Computed values

HSE06 gives missing O atom with H added, near the boundary of amorphous Al₂O₃ on amorphous InGaZnO₄ (2.5 angstroms inside the InGaZnO₄ (amorphous) from interface 2) (remark: one site in one model; a nearby site is lower; a lower state of another sort isn't counted; a lower structure may be missing; the passivant doesn't stay bonded at the defect; includes a wider rearrangement of the stack; its depth differs with its charge; not checked against measurements) an energy gain on capture of a free H atom (positive if bound), Fermi level at the a-InGaZnO₄ valence band maximum of 6.33 eV and a binding energy E_b referenced to an isolated H atom, positive for a bound state, for the Fermi level at the middle of the amorphous InGaZnO₄ band gap of 5.02 eV.